DFT results

When a Bi_Ca center in CaPdF4 in I4/mcm (1 of 4 replaced) is calculated with r2SCAN, the calculated widest DOS gap near the Fermi level EF is 1.329 eV and the calculated E_gap (HOMO-LUMO) is 0.000 eV.